First-principles data

With hybrid DFT (HSE06), we obtain for a Mo interstitial defect (Mo_i) in GaN a dNN(Mo–N) at q = +4 of 1.74 Å, a dNN(Mo–N) at q = +3 of 2.03 Å, a dNN(Mo–N) at q = +2 of 2.06 Å and a dNN(Mo–N) at q = +1 of 2.23 Å.
Calculations on a Mo dopant on an Al site (Mo_Al) in AlN with DD-RSH-CAM yield a dNN(Mo–N) at q = +3 of 1.84 Å, a magnitude of the Mo displacement from its lattice site for defect charge +3 of 0.03 Å, a dNN(Mo–N) at q = +2 of 1.88 Å, a magnitude of the Mo displacement from its lattice site for defect charge +2 of 0.09 Å, a dNN(Mo–N) at q = +1 of 1.96 Å and a magnitude of the Mo displacement from its lattice site for defect charge +1 of 0.14 Å.
With DD-RSH-CAM, we obtain for a Mo dopant on an Al site (Mo_Al) in YAl3N4 (space group Cm) (an ordered alloy, on the 2a site with 4 N neighbours at a mean 1.95 Å) (remark: this charge state isn't settled) a dNN(Mo–N) at q = +3 of 1.84 Å, a magnitude of the Mo displacement from its lattice site for defect charge +3 of 0.14 Å, a dNN(Mo–N) at q = +2 of 1.84 Å, a magnitude of the Mo displacement from its lattice site for defect charge +2 of 0.10 Å, a dNN(Mo–N) at q = +1 of 1.96 Å and a magnitude of the Mo displacement from its lattice site for defect charge +1 of 0.19 Å.
Calculations on a Mo dopant on an Al site (Mo_Al) in GaAl7N8 (space group Cm) (an ordered alloy, on the 4b site with 4 N neighbours at a mean 1.89 Å) with DD-RSH-CAM yield a dNN(Mo–N) at q = +3 of 1.84 Å, a magnitude of the Mo displacement from its lattice site for defect charge +3 of 0.03 Å, a dNN(Mo–N) at q = +2 of 1.90 Å, a magnitude of the Mo displacement from its lattice site for defect charge +2 of 0.07 Å, a dNN(Mo–N) at q = +1 of 1.95 Å and a magnitude of the Mo displacement from its lattice site for defect charge +1 of 0.11 Å.
With DD-RSH-CAM, we obtain for a Mo dopant on a Sc site (Mo_Sc) in ScAl7N8 (space group Cm) (an ordered alloy) a dNN(Mo–N) at q = 0 of 2.00 Å, a magnitude of the Mo displacement from its lattice site for defect charge 0 of 0.14 Å, a dNN(Mo–N) at q = -1 of 2.06 Å, a magnitude of the Mo displacement from its lattice site for defect charge -1 of 0.14 Å, a dNN(Mo–N) at q = -2 of 2.16 Å and a magnitude of the Mo displacement from its lattice site for defect charge -2 of 0.27 Å.